First-principles data

DFT-HSE06 run on TaV3Pt4 (Fmm2) finished: density of states within about 0.4 eV of the Fermi level = 0.608 states/eV per atom, energy of mixing from VPt and TaPt in the Pmma structure = -19.46 meV/atom
DFT-PBEsol run on Rh3Cu3S8 (R-3m) finished: density of states within about 0.4 eV of the Fermi level = 0.634 states/eV per atom, shear modulus (Hill average) = 28.11 GPa, Young's modulus (Hill average) = 78.14 GPa, elastic constant C11 = 164.2 GPa, elastic constant C12 = 98.26 GPa, elastic constant C13 = 100.2 GPa
HSEsol run on Zr2V3Cr (R-3m), Nb substituting for V, 1 in 12 finished: density of states within about 0.4 eV of the Fermi level = 0.784 states/eV per atom
DFT-HSE06 run on Sr2Rh3CuGa4 (P-4m2, no. 115) finished: density of states within about 0.4 eV of the Fermi level = 0.409 states/eV per atom
DFT-HSE06 run on HfZrV4 (F-43m, no. 216) finished: density of states within about 0.4 eV of the Fermi level = 1.509 states/eV per atom
rev-vdW-DF2 run on ZrTi3C2 (P-3m1, no. 164), neutral Zr-on-Ti antisite, 36-atom cell finished: density of states within about 0.4 eV of the Fermi level = 0.877 states/eV per atom
DFT-PBEsol run on Ga2Al3O8 (C2/m, no. 12), P-on-O substitution (site 1 of 3), 1 in 16 finished: density of states within about 0.4 eV of the Fermi level = 0.101 states/eV per atom
DFT-r2SCAN run on Y4Ge2N (I4/mmm, no. 139) finished: density of states within about 0.4 eV of the Fermi level = 0.597 states/eV per atom
DFT-PBEsol run on MnS2, As-on-S substitution in a sheet, 1 in 24 (remark: doubtful: the moment doesn't fit the electron count, so bands are partly filled on this k-mesh) finished: density of states within about 0.4 eV of the Fermi level = 0.387 states/eV per atom, spin polarisation near the Fermi level = -29.31 %, net spin moment of the cell = 31.87 μB, largest spin moment on one atom = 2.583 μB
HSE12 run on Y2CuZnAs2O2 (P-4m2, no. 115), Ga-on-Zn substitution, 1 in 4 finished: density of states within about 0.4 eV of the Fermi level = 0.128 states/eV per atom
vdW-DF2 run on Ni5AuSn2 (Ama2, no. 40), neutral vacant Au site, 48-atom cell finished: density of states within about 0.4 eV of the Fermi level = 0.699 states/eV per atom
vdW-DF2 run on ZrTi4NbN6 (P3m1, no. 156), neutral Zr-on-Ti antisite (site 1 of 4), 48-atom cell (remark: doubtful: the cells may differ in a second way, such as a distortion that only some of them made, so their differences needn't come from the stated change) finished: density of states within about 0.4 eV of the Fermi level = 0.424 states/eV per atom
DFT-PBEsol run on YScIn2N4 (Cmmm, no. 65), neutral vacant Y site, 32-atom cell finished: density of states within about 0.4 eV of the Fermi level = 0.460 states/eV per atom
r2SCAN+D3(BJ) run on ikunolite (Bi4S3) (R-3m) finished: density of states within about 0.4 eV of the Fermi level = 0.172 states/eV per atom
DFT-HSE06 run on Hf2S (P63/mmc, no. 194), Cu-on-Hf substitution, 1 in 16 finished: density of states within about 0.4 eV of the Fermi level = 0.191 states/eV per atom
DFT-r2SCAN run on Hf4IrZn3 (Pmmm, no. 47), neutral vacant Hf site (next to 6 Hf, 2 Ir and 6 Zn), 32-atom cell finished: density of states within about 0.4 eV of the Fermi level = 0.474 states/eV per atom